Calculated properties

Calculations on intermetallic MgPtSn (Pnma) with r2SCAN yield a states at Fermi level with spin-orbit coupling of 0.25 per eV per atom.